{"formula": "In6P4SbAs", "sg": "Cm, #8", "xc": "PBE+D3", "remark": "doubtful: it includes the strain energy of another functional's geometry", "formation energy from the elements [eV atom⁻¹]": -0.21}